[HSE] Ge1 O4 Zn2 (Imma, No. 74), at the lattice parameters of Zn2ZrO4: average nearest-neighbour interatomic distance = 1.987 Å, ⟨d_NN⟩ (Ge site, 6-fold coordination) = 1.990 Å
[r²SCAN] Cd1 Pd2 Pt1 (P4/mmm, No. 123), at the lattice parameters of PtPd2In: average nearest-neighbour interatomic distance = 2.825 Å, ⟨d_NN⟩ (Cd site, 12-fold coordination) = 2.835 Å
[GGA-PBEsol] hcp Li (P63/mmc) (remark: doubtful: the k-mesh, or the interpolation on it, may be too coarse): average nearest-neighbour interatomic distance = 3.026 Å, lattice parameter along the a axis = 3.026 Å, unit-cell parameter c = 5.066 Å [observed: a = 3.111 Å (β (A3, hcp), below 78 K)]
[r²SCAN] Pd2 Tl3 (P-3m1, No. 164), biaxially strained by -2.4% in the (10-10) plane, cell otherwise fixed: average nearest-neighbour interatomic distance = 2.767 Å, shortest Pd–neighbor distance in the first coordination shell = 2.755 Å, maximum first-shell Pd–neighbour separation r_max = 3.168 Å
[r²SCAN] As1 Li3 (Pm-3n, No. 223), at the lattice parameters of Li3P: average nearest-neighbour interatomic distance = 2.440 Å, ⟨d_NN⟩ (As site, 12-fold coordination) = 2.650 Å
[r²SCAN] Zr2Ag3 (P4/nmm), +2% biaxial strain in the (100) plane, other dimensions held: average nearest-neighbour interatomic distance = 2.933 Å, shortest Ag–neighbor distance in the first coordination shell = 2.886 Å, maximum first-shell Ag–neighbour separation r_max = 3.585 Å
[r²SCAN] ordered HgS0.2Se0.8 (I-4m2, No. 119), at the lattice parameters of Cd5SSe4: average nearest-neighbour interatomic distance = 2.625 Å, ⟨d_NN⟩ (Hg site, 4-fold coordination) = 2.634 Å
[r²SCAN] Pd2 Sc1 Zn2 (C2/m, No. 12), at the lattice parameters of Mg2ScPd2: average nearest-neighbour interatomic distance = 2.749 Å, ⟨d_NN⟩ (Zn site, 14-fold coordination) = 3.050 Å
[r²SCAN] Ag1 Co3 Nb1 Ni1 (R3m, No. 160), biaxially strained by +1.5% in the (0001) plane, cell otherwise fixed: average nearest-neighbour interatomic distance = 2.514 Å, shortest Ni–neighbor distance in the first coordination shell = 2.419 Å, maximum first-shell Ni–neighbour separation r_max = 2.436 Å
[HSE] C3 In2 N6 (C2/m, No. 12), under uniaxial strain of +3% in the [100] direction, other dimensions fixed: average nearest-neighbour interatomic distance = 1.383 Å, shortest C–neighbor distance in the first coordination shell = 1.181 Å, maximum first-shell C–neighbour separation r_max = 1.272 Å
[r²SCAN] Al4NP2As (Pm), on the lattice of Ga4NP2As: average nearest-neighbour interatomic distance = 2.164 Å, mean first-shell distance at the Al site = 2.243 Å
[r2SCAN+rVV10] NaSnCl3 (Cmc21), on the lattice of NaSnBr3: average nearest-neighbour interatomic distance = 2.746 Å, mean first-shell distance at the Cl site = 2.920 Å